Computed values

We ran r²SCAN-D4//ωB97X-D3(BJ) on the gas-phase DEA reaction FeOF₂ + e⁻ → FeOF + F⁻ (remark: not checked against measurements; the double hybrid and the other functionals disagree; a ground state's spin is unsure) and found that its thermochemical threshold energy at 0 K is 0.76 eV. When the reaction Si-H + HBr → Si-Br + H2 of one molecule with one Si-H bond in amorphous SiN:H containing 20 at.% hydrogen (modeled as Si₄₄N₆₂H₂₆) (at one 1.48 Å bond picked for a low transition state, with the attacked Si bonded to H at 1.48, N at 1.74, N at 1.75 and N at 1.78 Å, and the leaving H to 1 Si, with the molecule beside it, before it reacts) is calculated with r²SCAN+rVV10 (remark: the glass is a bond-switching model), the Bader charge of the attacked Si is 2.97 e, the Bader charge of the leaving H is -0.66 e, the Bader charge of the molecule's Br is -0.29 e and the Bader charge of the transferred H is 0.23 e.